DFT results

sphalerite-structure GaN:(Zn,Ge) with 12.5 at.% Zn and 12.5 at.% Ge relative to all cations (cell and ions relaxed to zero stress, single Ga36Zn6Ge6N48 SQS cell) was studied in r²SCAN+rVV10, where its average AIM (Bader) charge of Ga equals 1.66 e, its average AIM (Bader) charge of Ge equals 2.06 e, its average AIM (Bader) charge of Zn equals 1.11 e and its average AIM (Bader) charge of N equals -1.64 e.